Simulation summary

compound & symmetry & case & functional & remark & result \\
\hline
Sn$_2$Si$_6$C$_7$Ge & No. 160 & neutral carbon vacancy defect (v$_{\mathrm{C}}$) (site 6 of 7), 48 atoms per supercell & r2SCAN & - & average nearest-neighbor outward relaxation at the defect site -0.106 angstrom; greatest distance moved by any host atom 0.470 angstrom \\
Pd$_4$Sn & No. 43 & neutral palladium on the tin site (Pd$_{\mathrm{Sn}}$), 30 atoms per supercell & r2SCAN & - & average nearest-neighbor outward relaxation at the defect site -0.005 angstrom; greatest distance moved by any host atom 0.055 angstrom \\
In$_7$GaP$_2$As$_6$ & No. 25 & neutral gallium on the arsenic site (Ga$_{\mathrm{As}}$) (site 2 of 4), 32 atoms per supercell & r2SCAN & - & average nearest-neighbor outward relaxation at the defect site 0.005 angstrom; greatest distance moved by any host atom 0.037 angstrom \\
HgZn7S8 & Cm & neutral S vacancy (site 1 of 8), 32-atom cell & r2SCAN & - & average nearest-neighbor outward relaxation at the defect site -0.183 angstrom; greatest distance moved by any host atom 0.640 angstrom \\
Mg4Pd3 & R-3 & neutral Mg vacancy (next to 7 Mg and 7 Pd), 28-atom cell & r2SCAN & doubtful: a label or description may not fit the structure that was computed & average nearest-neighbor outward relaxation at the defect site -0.204 angstrom \\
Y$_2$Au$_4$ZnGa$_3$ & No. 115 & neutral gallium vacancy defect (v$_{\mathrm{Ga}}$) (5-fold site), 30 atoms per supercell & r2SCAN & - & average nearest-neighbor outward relaxation at the defect site -0.271 angstrom; greatest distance moved by any host atom 0.513 angstrom \\
Ti$_3$PtSi$_4$ & No. 6 & neutral titanium vacancy defect (v$_{\mathrm{Ti}}$) (site 1 of 3), 32 atoms per supercell & r2SCAN & - & average nearest-neighbor outward relaxation at the defect site -0.115 angstrom; greatest distance moved by any host atom 0.180 angstrom \\
TiRh$_4$Al$_5$ & No. 123 & neutral titanium vacancy defect (v$_{\mathrm{Ti}}$), 40 atoms per supercell & r2SCAN & - & average nearest-neighbor outward relaxation at the defect site -0.031 angstrom; greatest distance moved by any host atom 0.048 angstrom \\
Sn$_2$PtSe$_6$ & No. 162 & neutral platinum on the tin site (Pt$_{\mathrm{Sn}}$), 27 atoms per supercell & r²SCAN+rVV10 & - & average nearest-neighbor outward relaxation at the defect site -0.181 angstrom; greatest distance moved by any host atom 0.182 angstrom \\
HfCoSi & P4/nmm & neutral Si-on-Co antisite, 24-atom cell & r2SCAN & - & average nearest-neighbor outward relaxation at the defect site 0.111 angstrom; greatest distance moved by any host atom 0.126 angstrom \\
In$_2$Ga$_2$P$_3$As & No. 38 & neutral gallium vacancy defect (v$_{\mathrm{Ga}}$) (next to 2 As and 2 P), 32 atoms per supercell & r2SCAN & - & average nearest-neighbor outward relaxation at the defect site -0.156 angstrom; greatest distance moved by any host atom 0.261 angstrom \\
BeCdSn$_2$As$_4$ & No. 121 & neutral tin vacancy defect (v$_{\mathrm{Sn}}$), 32 atoms per supercell & r2SCAN & - & average nearest-neighbor outward relaxation at the defect site -0.198 angstrom; greatest distance moved by any host atom 0.205 angstrom \\
Sc$_3$InGaN$_5$ & No. 160 & neutral nitrogen vacancy defect (v$_{\mathrm{N}}$) (site 4 of 5), 40 atoms per supercell & r2SCAN & - & average nearest-neighbor outward relaxation at the defect site 0.062 angstrom; greatest distance moved by any host atom 0.065 angstrom \\
Hf$_3$VC$_4$ & No. 221 & neutral hafnium vacancy defect (Va$_{\mathrm{Hf}}$), 32 atoms per supercell & r2SCAN & - & average nearest-neighbor outward relaxation at the defect site 0.064 angstrom; greatest distance moved by any host atom 0.232 angstrom \\
Hf$_6$Ta$_2$C$_5$N$_3$ & No. 6 & neutral hafnium vacancy defect (v$_{\mathrm{Hf}}$) (site 6 of 6), 32 atoms per supercell & r2SCAN & - & average nearest-neighbor outward relaxation at the defect site 0.090 angstrom; greatest distance moved by any host atom 0.154 angstrom \\
InGaMgO4 & R3m & neutral Mg-on-Ga antisite, 28-atom cell & r2SCAN & - & average nearest-neighbor outward relaxation at the defect site 0.078 angstrom; greatest distance moved by any host atom 0.200 angstrom \\